We ran r2SCAN+rVV10 on the reaction Hf-O-H* + HfCl4 → Hf-O-HfCl3* + HCl (next cycle's ligand exchange; following O-H* + HfCl4 → O-HfCl3* + HCl and then O-HfCl3* + H2O → O-HfCl2(OH)* + HCl and then O-HfCl2(OH)* + H2O → O-HfCl(OH)2* + HCl and then O-HfCl(OH)2* + H2O → O-Hf(OH)3* + HCl; the grafted Hf is bonded to one O and one OH of the surface) on OH-terminated α-cristobalite SiO2(101), 4.9 single SiOH/nm² (1.63 nm² cell) and found that its Bader partial charge of the reacting oxygen atom at the transition state is -1.30 e, its Bader partial charge of the reacting hydrogen atom at the transition state is 0.40 e, its Bader partial charge of the reacting hafnium atom at the transition state is 2.54 e and its Bader partial charge of the reacting chlorine atom at the transition state is -0.39 e.